Crystal; Space group; Functional; Result
SnCd3Zn2O6; P3m1; PBE; "volumetric mass density 5.959 g/cm3; average nearest-neighbor distance ⟨dNN⟩ 2.127 angstrom; lattice parameter a 3.521 angstrom; lattice constant c 35.43 angstrom; average Sn-site bond length (4 nearest neighbors) 2.323 angstrom"
MgCdZnO3; P3m1; PBEsol; "volumetric mass density 6.481 g/cm3; average nearest-neighbor distance ⟨dNN⟩ 2.166 angstrom; lattice parameter a 3.099 angstrom; lattice constant c 7.704 angstrom; average O-site bond length (6 nearest neighbors) 2.206 angstrom"
Ta2Zr3MoC6; P3m1; PBEsol; "volumetric mass density 9.578 g/cm3; average nearest-neighbor distance ⟨dNN⟩ 2.244 angstrom; lattice parameter a 3.204 angstrom; lattice constant c 15.68 angstrom; average Zr-site bond length (6 nearest neighbors) 2.308 angstrom"
TiCoCu2Al8; P422; PBEsol; "volumetric mass density 4.150 g/cm3; average nearest-neighbor distance ⟨dNN⟩ 2.504 angstrom; lattice parameter a 6.075 angstrom; lattice constant c 4.876 angstrom; average Co-site bond length (10 nearest neighbors) 2.534 angstrom"